First-principles data

PBEsol gives V_In^{×} (site 2 of 2) in ordered In0.75Ga0.25Sb [C2] (calculated in a cell of 24 atoms) a DOS near E_F (about ±0.4 eV) of 0.452 states/eV per atom. N12-SX predicts that InAl3P3As [Cm] has a theoretical VBM–CBM gap of 2.31 eV.